First-principles data

Crystal & System & Functional & Remark & Result \\
\hline
4H-SiC & defect pair of fluorine at an interstitial site and an aluminum substitutional on silicon (Fᵢ–Al(Si)), hexagonal Si site, spin moment 1 μB in charge state -1 and 0 μB in charge state -2 & DD-r2SCAN & one charge is never the lowest (negative U); the pair isn't bound at some charges; such values missed their lab check & vertical emission energy for radiative capture of an electron by the defect in charge state -1 1.05 eV; vertical absorption energy for exciting a valence band electron to the defect at charge -1 2.45 eV \\
monoclinic ZrO₂ & nickel substitutional on zirconium (NiZr), total magnetic moment 2 μB for q = -2 and 1 μB for q = -3 & hybrid DFT (HSE06) & the host also self-traps holes; such energies were too low in their lab check & vertical emission energy for recombination of a valence band hole with the defect in charge state -3 3.62 eV \\